DFT results

We ran RPBE on Ni3Si (Pm-3m) (L12 structure, in shear on (111) along [11-2], other stresses relaxed) (remark: past the first instability in r2SCAN) and found that its shear stress based on instantaneous area at a shear strain γ of 21% is 6.61 GPa.

When Re (P63/mmc) (in shear on (10-10) along [-12-10], other stresses relaxed) is calculated with r2SCAN meta-GGA (remark: in r2SCAN the structure is unstable, or nearly so, even before it's strained), the shear stress based on instantaneous area at a shear strain γ of 1.4% is 2.41 GPa, the shear stress based on instantaneous area at a shear strain γ of 3.5% is 6.00 GPa, the shear stress based on instantaneous area at a shear strain γ of 7% is 10.6 GPa, the shear stress based on instantaneous area at a shear strain γ of 10.5% is 12.4 GPa, the shear stress based on instantaneous area at a shear strain γ of 12.2% is 13.4 GPa and the shear stress based on instantaneous area at a shear strain γ of 14% is 14.0 GPa.